DFT results

formula  space group  functional  shear modulus [GPa]  elastic modulus [GPa]
BeAuF<sub>5</sub>  C2/c  r2SCAN+rVV10  26  67